DFT results

We ran r2SCAN on TaWCo9Cu [R3m] and found that its elastic constant C13 is 135.0 GPa, its elastic constant C33 is 401.2 GPa, its elastic constant C44 is 89.93 GPa, its largest spin moment on one atom is 1.628 μB, its Poisson's ratio (Hill average) is 0.321 and its longitudinal speed of sound in a polycrystal is 5.588 km/s.

When YBaO6I [P312, trigonal] is calculated with r2SCAN, the elastic constant C13 is 45.59 GPa, the elastic constant C33 is 80.33 GPa, the elastic constant C44 is 30.95 GPa, the Poisson's ratio (Hill average) is 0.319, the longitudinal speed of sound in a polycrystal is 4.988 km/s and the transverse speed of sound in a polycrystal is 2.572 km/s.

When the calcium chromium fluoride CaCrF6 [R-3, rhombohedral] is calculated with PBEsol, the elastic constant C13 is 5.45 GPa, the elastic constant C33 is 33.19 GPa, the elastic constant C44 is 19.00 GPa, the largest spin moment on one atom is 1.688 μB, the Poisson's ratio (Hill average) is -0.101 and the longitudinal speed of sound in a polycrystal is 2.985 km/s.

When the manganese boride Mn5B3 [I4/mcm, tetragonal] is calculated with r2SCAN, the elastic constant C13 is 117.5 GPa, the elastic constant C33 is 319.2 GPa, the elastic constant C44 is 183.8 GPa, the largest spin moment on one atom is 2.305 μB, the Poisson's ratio (Hill average) is 0.165 and the longitudinal speed of sound in a polycrystal is 7.721 km/s.

When AlZnPSe [R3m, rhombohedral] is calculated with PBEsol, the elastic constant C13 is 42.49 GPa, the elastic constant C33 is 143.1 GPa, the elastic constant C44 is 32.66 GPa, the Poisson's ratio (Hill average) is 0.288, the longitudinal speed of sound in a polycrystal is 5.639 km/s and the transverse speed of sound in a polycrystal is 3.077 km/s.

We ran r2SCAN on Fe9Co2Ni [P4/mmm] and found that its elastic constant C13 is 139.1 GPa, its elastic constant C33 is 283.4 GPa, its elastic constant C44 is 130.5 GPa, its largest spin moment on one atom is 2.955 μB, its orbital moment of the most magnetic element is 0.050 μB and its Poisson's ratio (Hill average) is 0.272.

When the V-Cu-In compound VCuIn2 [P4/mmm, tetragonal] is calculated with N12, the elastic constant C13 is 92.61 GPa, the elastic constant C33 is 149.1 GPa, the elastic constant C44 is 58.69 GPa, the Poisson's ratio (Hill average) is 0.309, the longitudinal speed of sound in a polycrystal is 4.520 km/s and the transverse speed of sound in a polycrystal is 2.378 km/s.

We ran r2SCAN on La2Rh4FeBi3 [P-4m2] (remark: not the ground state) and found that its elastic constant C13 is 110.6 GPa, its elastic constant C33 is 153.5 GPa, its elastic constant C44 is 32.83 GPa, its largest spin moment on one atom is 3.249 μB, its Poisson's ratio (Hill average) is 0.398 and its longitudinal speed of sound in a polycrystal is 3.677 km/s.

We ran PBEsol on the sodium zinc phosphide NaZnP [P-6m2, hexagonal] and found that its elastic constant C13 is 5.23 GPa, its elastic constant C33 is 54.25 GPa, its elastic constant C44 is 6.71 GPa and its Poisson's ratio (Hill average) is 0.288.

We ran PBEsol on CsSrP [P4/nmm] and found that its elastic constant C13 is 14.29 GPa, its elastic constant C33 is 36.55 GPa, its elastic constant C44 is 4.25 GPa, its Poisson's ratio (Hill average) is 0.312, its longitudinal speed of sound in a polycrystal is 2.954 km/s and its transverse speed of sound in a polycrystal is 1.544 km/s.

When the Zr-In compound ZrIn3 [I4/mmm, tetragonal] is calculated with PBEsol, the elastic constant C13 is 46.70 GPa, the elastic constant C33 is 153.0 GPa, the elastic constant C44 is 54.77 GPa, the Poisson's ratio (Hill average) is 0.240, the longitudinal speed of sound in a polycrystal is 4.411 km/s and the transverse speed of sound in a polycrystal is 2.578 km/s.

We ran PBEsol on the La-Co-Zn compound LaCo2Zn2 [I4/mmm, tetragonal] (on the lattice of LaPt2Zn2) and found that its elastic constant C13 is 22.24 GPa, its elastic constant C33 is 54.57 GPa, its elastic constant C44 is 24.72 GPa, its largest spin moment on one atom is 0.948 μB, its Poisson's ratio (Hill average) is 0.244 and its longitudinal speed of sound in a polycrystal is 2.971 km/s.

When ZnSe (zinc selenide) [P63/mmc, hexagonal] is calculated with PBEsol, the elastic constant C13 is 58.17 GPa, the elastic constant C33 is 141.9 GPa, the elastic constant C44 is 3.42 GPa and the Poisson's ratio (Hill average) is 0.432. As measured, ZnSe (sphalerite, F-43m) has a Poisson's ratio of 0.28 (CVD material).

When the Au-Pd-In compound Au2PdIn [I4/mmm, tetragonal] is calculated with PBEsol, the elastic constant C13 is 129.6 GPa, the elastic constant C33 is 166.0 GPa, the elastic constant C44 is 25.43 GPa and the Poisson's ratio (Hill average) is 0.417.

We ran PBEsol on the Fe-Pt-Ni compound FePtNi2 [P4/mmm, tetragonal] and found that its elastic constant C13 is 185.8 GPa, its elastic constant C33 is 322.0 GPa, its elastic constant C44 is 143.8 GPa, its largest spin moment on one atom is 2.964 μB, its magnetocrystalline anisotropy (positive for an easy axis) is -0.129 meV/atom and its magnetocrystalline anisotropy per volume (positive for an easy axis) is -1.735 MJ/m³.

When the barium silver nickel antimonide Ba2AgNiSb2 [P-6m2, hexagonal] is calculated with PBEsol, the elastic constant C13 is 29.63 GPa, the elastic constant C33 is 65.80 GPa, the elastic constant C44 is 26.67 GPa, the largest spin moment on one atom is 0.159 μB, the Poisson's ratio (Hill average) is 0.293 and the longitudinal speed of sound in a polycrystal is 3.587 km/s.

When the manganese nickel gallium nitride Mn2NiGaN [P4/mmm, tetragonal] is calculated with PBEsol, the elastic constant C13 is 120.1 GPa, the elastic constant C33 is 339.3 GPa, the elastic constant C44 is 65.09 GPa, the largest spin moment on one atom is 1.607 μB, the magnetocrystalline anisotropy (positive for an easy axis) is -0.002 meV/atom and the magnetocrystalline anisotropy per volume (positive for an easy axis) is -0.026 MJ/m³.

We ran r2SCAN on the Ti-Co compound Ti3Co4 [I4/mmm, tetragonal] and found that its elastic constant C13 is 106.3 GPa, its elastic constant C33 is 247.1 GPa, its elastic constant C44 is 99.15 GPa, its largest spin moment on one atom is 1.715 μB, its Poisson's ratio (Hill average) is 0.263 and its longitudinal speed of sound in a polycrystal is 6.331 km/s.

When Zn4MgS3Se2 [I-4m2, tetragonal] is calculated with PBEsol, the elastic constant C13 is 56.73 GPa, the elastic constant C33 is 93.64 GPa, the elastic constant C44 is 34.35 GPa, the Poisson's ratio (Hill average) is 0.326, the longitudinal speed of sound in a polycrystal is 4.958 km/s and the transverse speed of sound in a polycrystal is 2.519 km/s.

When the calcium iron iridium germanide CaFeIrGe2 [I-4m2, tetragonal] is calculated with LDA, the elastic constant C13 is 98.96 GPa, the elastic constant C33 is 184.2 GPa, the elastic constant C44 is 60.38 GPa, the largest spin moment on one atom is 0.380 μB, the magnetocrystalline anisotropy (positive for an easy axis) is -0.035 meV/atom and the magnetocrystalline anisotropy per volume (positive for an easy axis) is -0.342 MJ/m³.

When Sn4PdNiOs2Ta4 [I-4, tetragonal] is calculated with PBEsol, the elastic constant C13 is 131.9 GPa, the elastic constant C33 is 270.3 GPa, the elastic constant C44 is 79.88 GPa, the Poisson's ratio (Hill average) is 0.315, the longitudinal speed of sound in a polycrystal is 4.693 km/s and the transverse speed of sound in a polycrystal is 2.441 km/s.

When the Ir-Pt-Pd compound Ir2PtPd [P4/mmm, tetragonal] is calculated with rVV10, the elastic constant C13 is 205.0 GPa, the elastic constant C33 is 351.1 GPa, the elastic constant C44 is 149.2 GPa, the Poisson's ratio (Hill average) is 0.305, the longitudinal speed of sound in a polycrystal is 4.689 km/s and the transverse speed of sound in a polycrystal is 2.482 km/s.

We ran r2SCAN on the rubidium cadmium tin telluride Rb2CdSnTe4 [I-42m, tetragonal] and found that its elastic constant C13 is 7.92 GPa, its elastic constant C33 is 47.76 GPa, its elastic constant C44 is 8.89 GPa, its Poisson's ratio (Hill average) is 0.253, its longitudinal speed of sound in a polycrystal is 2.474 km/s and its transverse speed of sound in a polycrystal is 1.423 km/s.

When Fe4CoNi15 [P4/mmm] is calculated with PBEsol, the elastic constant C13 is 179.0 GPa, the elastic constant C33 is 317.4 GPa, the elastic constant C44 is 147.8 GPa, the largest spin moment on one atom is 2.870 μB, the Poisson's ratio (Hill average) is 0.292 and the longitudinal speed of sound in a polycrystal is 6.395 km/s.

When the Ni-Cu-Sn compound Ni2CuSn [P4/mmm, tetragonal] (on the lattice of Pd2CuSn) is calculated with PBEsol, the elastic constant C13 is 48.81 GPa, the elastic constant C33 is 108.7 GPa, the elastic constant C44 is 38.34 GPa, the largest spin moment on one atom is 0.000 μB, the Poisson's ratio (Hill average) is 0.280 and the longitudinal speed of sound in a polycrystal is 3.735 km/s.

When the Ni-Li compound Ni8Li [I4/mmm, tetragonal] is calculated with PBEsol, the elastic constant C13 is 151.1 GPa, the elastic constant C33 is 267.1 GPa, the elastic constant C44 is 132.8 GPa, the largest spin moment on one atom is 0.592 μB, the Poisson's ratio (Hill average) is 0.289 and the longitudinal speed of sound in a polycrystal is 6.069 km/s.

When Rb2ZnCl2Br2 [I4/mmm] is calculated with LDA, the elastic constant C13 is 15.28 GPa, the elastic constant C33 is 50.25 GPa, the elastic constant C44 is 1.86 GPa, the Poisson's ratio (Hill average) is 0.368, the longitudinal speed of sound in a polycrystal is 3.098 km/s and the transverse speed of sound in a polycrystal is 1.415 km/s.

We ran r2SCAN on LaFe4Al8 [I4/mmm] (at 5 GPa) and found that its elastic constant C13 is 51.66 GPa, its elastic constant C33 is 300.4 GPa, its elastic constant C44 is 70.58 GPa, its largest spin moment on one atom is 2.004 μB, its Poisson's ratio (Hill average) is 0.217 and its longitudinal speed of sound in a polycrystal is 7.090 km/s.

When the magnesium tin hydride MgSnH6 [R-3, rhombohedral] is calculated with PBEsol, the elastic constant C13 is 14.26 GPa, the elastic constant C33 is 64.40 GPa, the elastic constant C44 is 32.16 GPa, the longitudinal speed of sound in a polycrystal is 4.298 km/s, the transverse speed of sound in a polycrystal is 2.838 km/s and the elastic Debye temperature is 425.7 K.

When the V-Au compound VAu2 [P6/mmm, hexagonal] is calculated with r2SCAN (remark: not the ground state; doubtful), the elastic constant C13 is 72.81 GPa, the elastic constant C33 is 428.9 GPa, the elastic constant C44 is 22.40 GPa, the Poisson's ratio (Hill average) is 0.386, the longitudinal speed of sound in a polycrystal is 4.035 km/s and the transverse speed of sound in a polycrystal is 1.742 km/s.

We ran vdW-DF2 on the potassium silver hydride KAgH3 [I4/mmm, tetragonal] and found that its elastic constant C13 is 9.92 GPa, its elastic constant C33 is 36.03 GPa, its elastic constant C44 is 12.59 GPa, its Poisson's ratio (Hill average) is 0.218, its longitudinal speed of sound in a polycrystal is 3.111 km/s and its transverse speed of sound in a polycrystal is 1.868 km/s.

We ran rev-vdW-DF2 on SnSSe [P63mc] and found that its elastic constant C13 is 14.63 GPa, its elastic constant C33 is 28.83 GPa, its elastic constant C44 is 11.84 GPa and its Poisson's ratio (Hill average) is 0.238.